When NiW$_{4}$Zr$_{6}$Hf$_{3}$ (P6$_{3}$/mmc, No. 194) is calculated with DFT (PBE), the cell parameter a is 8.749 Å and the unit cell dimension c is 8.535 Å.

We ran MACE-MPA-0 (machine-learned potential) on ZrSi$_{3}$O$_{8}$ (P2/m, No. 10) and found that its volume per atom is 9.2 Å^3/atom.

We ran DFT (PBEsol) on ZnSc$_{2}$GeO$_{6}$ (P$\bar{6}$m2, No. 187) (remark: doubtful) and found that its unit cell dimension c is 11.52 Å and its average Ge-site bond length (2 nearest neighbors) is 1.787 Å.

When CdCoS2 (R3m) is calculated with DFT (LDA) (remark: doubtful), the volume per atom is 18.5 Å^3/atom.

We ran LAK on Nb$_{2}$Zr$_{2}$HfN$_{5}$ (R3m, No. 160) (at the lattice parameters of HfTi$_{2}$Nb$_{2}$N$_{5}$) and found that its D(E) averaged from about 0.2 eV below to about 0.2 eV above E$_{F}$ is 0.311 states/eV per atom.

When InSbSe$_{2}$Te (R3m, No. 160) is calculated with DFT (LDA), the B$_{0}$ is 45 GPa.

We ran DFT (PBEsol) on orthorhombic tridymite (SiO2) (C2221) (+3% uniaxial strain along [010]) and found that its average electron effective mass is 0.56 m_e. Measurements on SiO2 (amorphous) find an electron mass of 0.5 m_e (film, tunnelling effective mass, thermally grown thin oxide, Fowler-Nordheim tunnelling).

We ran GW (G₀W₀@PBE) on cuprite Cu$_{2}$O (shear strain of +6.75% between the [001] and [110] directions) and found that its theoretical E$_{g}$ (direct) is 1.186 eV. In experiments on unstrained Cu2O (cuprite, Pn-3m), the band gap is 2.2 eV.